First-principles data

the hexagonal ScTi₃In₃(10-11) surface (space group P6₃/m) (7.8 Å thick film) was studied in HISS, where its density of states N(E) averaged over approximately EF ± 0.2 eV equals 0.617 states/eV per atom.